{"compound": "Sr2MgAl7", "space_group": "P-4m2", "system": "Ge substituting for Al (site 3 of 5), 1 in 28", "method": "r²SCAN", "lattice parameter a [Å]": 4.470, "c lattice constant [Å]": 11.41, "average of the 4 shortest interatomic distances from the doping site [Å]": 2.671, "change in average atomic volume [%]": 0.032}
{"compound": "AgNCO", "space_group": "R-3", "system": "neutral C-on-N antisite, 24-atom cell", "method": "r2SCAN+D4", "total spin moment per cell [Bohr magnetons]": 1, "maximum local spin moment [Bohr magnetons]": 0.192}
{"compound": "CsBH4", "system": "(001) film, about 14 Å thick (on the ordered crystal's own axes), with Br for the outermost H", "method": "GGA-PBEsol", "vertical height h between the lowest and highest atoms [Å]": 14.23, "distance from a substituted site to the nearest host atom in the film [Å]": 1.988}
{"compound": "SiGe2", "space_group": "C2221, #20", "method": "PET-OMAD-S (machine-learned potential)", "elastic-constant Debye temperature TD [K]": 347.3}
{"compound": "Bi3AsSe2", "space_group": "C2/c", "system": "(010) surface, 13.8 Å film", "method": "HSE", "calculated VBM–CBM gap [eV]": 0.00}
{"compound": "B6N3P2As", "space_group": "P3m1, #156", "system": "neutral antisite phosphorus on the boron sublattice (P_B) (site 5 of 6), 48 atoms/cell", "method": "HSE", "electronic density of states near the Fermi level (within about 0.4 eV) [states/eV per atom]": 0.082}
{"compound": "Ga3Al5As8", "space_group": "Cm, #8", "system": "neutral antisite arsenic on the gallium sublattice (As_Ga) (site 2 of 2), 64 atoms/cell", "method": "HSE", "remark": "doubtful", "calculated max. energy gap near EF [eV]": 0.847}
{"compound": "ruthenium diboride", "space_group": "Pmmn, #59", "system": "calcium dopant on a ruthenium site (Ca_Ru), 1-in-8 replacement", "method": "LDA", "electronic density of states near the Fermi level (within about 0.4 eV) [states/eV per atom]": 0.290}
{"compound": "YCu3Al2", "space_group": "Cmmm, #65", "system": "lutetium dopant on an yttrium site (Lu_Y), 1-in-6 replacement", "method": "r²SCAN", "lattice parameter a [Å]": 5.227, "b-axis lattice constant [Å]": 8.734, "c lattice constant [Å]": 4.097, "average of the 18 shortest interatomic distances from the doping site [Å]": 3.163, "change in average atomic volume [%]": -0.486}
{"compound": "Hf3C2Si", "space_group": "P63/mmc, #194", "system": "niobium dopant on a hafnium site (Nb_Hf) (3-fold site), 1-in-18 replacement", "method": "PET-MAD-S 1.6 (machine-learned potential)", "substitution energy [eV]": 0.11}
{"compound": "CaMgAgGaSe4", "space_group": "I-4, #82", "method": "PET-OMat-S (machine-learned potential)", "mean atomic volume [Å³/atom]": 28.4}
{"compound": "2H-tungsten ditelluride", "system": "scandium dopant on a tungsten site (Sc_W), 1-in-8 replacement", "method": "GGA-PBEsol", "remark": "doubtful: the moment doesn't fit the electron count, so bands are partly filled on this k-mesh", "total spin moment per cell [Bohr magnetons]": 0.571, "maximum local spin moment [Bohr magnetons]": 0.138}
{"compound": "Sn3Te2S2", "space_group": "P-1, #2", "system": "bismuth dopant on a tellurium site (Bi_Te), 1-in-10 replacement", "method": "r²SCAN", "substitution energy [eV]": 0.73}
{"compound": "TlCuHfS3", "space_group": "Cmcm", "system": "Zr substituting for Hf, 1 in 6", "method": "AM05", "remark": "doubtful: it includes the strain energy of another functional's geometry", "substitution energy [eV]": -0.08}
{"compound": "Rh2Pd7(10-10) slab", "space_group": "P-31m, #162", "system": "16.3-Å-thick slab", "method": "optPBE-vdW", "electronic density of states near the Fermi level (within about 0.2 eV) [states/eV per atom]": 2.098}
{"compound": "Mg4AuZn3(10-10) slab", "space_group": "R-3m, #166", "system": "4.0-Å-thick slab", "method": "PET-MAD-S 1.6 (machine-learned potential)", "surface energy per unit area [J m⁻²]": 0.98}